Formula & Symmetry & Theory & Energy of mixing from MgCu2SnSe4 and MgLi2SnSe4 in the I-4 structure [meV/atom] \\
\hline
MgLiCuSnSe4 & I-4 & r2SCAN50 & 4.601 \\